r2SCAN+D4 gives thiocarbamide in P2_1/c, monoclinic a hole mass (harmonic mean over directions) of 3.451 m_e.